At the transition-state theory on HSE06-D3(BJ)//r²SCAN+rVV10 with a CCSD(T) cluster correction level, the reaction O-H* + O-SnI3* → (O)2SnI2* + HI (later ligand exchange; following O-H* + SnI4 → O-SnI3* + HI; the grafted Sn is bonded to one O of the surface) on SiO₂ (amorphous, OH coverage 4.1 nm⁻²) (1.45 nm² surface cell) (remark: r2SCAN+rVV10 missed its lab check on barriers; one patch of a glass that a learned potential made) shows a log10 of the barrier-crossing rate constant (k in s⁻¹) at 100 °C of -7.8, a log10 of the barrier-crossing rate constant (k in s⁻¹) at 200 °C of -3.5, a log10 of the barrier-crossing rate constant (k in s⁻¹) at 300 °C of -0.7 and a log10 of the barrier-crossing rate constant (k in s⁻¹) at 400 °C of 1.3.
According to transition-state theory on HSE06-D3(BJ)//r²SCAN+rVV10, the etch step (*Ge)SiHF2 + HF(g) + H2O(g) → *GeH + H2O(g) + SiHF3(g) (HF breaking the last Si-Ge back bond, with H2O as the proton's relay) on H-terminated Ge(111) (one H per surface Ge atom) (1.25 nm² supercell) (remark: r2SCAN+rVV10 missed its lab check on barriers; a lower path may exist; other bonds change too) has a log10 of the rate constant in s⁻¹ for reaction from the adsorbed state at 25 °C of -6.1, a log10 of the rate constant in s⁻¹ for reaction from the adsorbed state at 250 °C of 1.3 and a log10 of the rate constant in s⁻¹ for reaction from the adsorbed state at 600 °C of 5.2.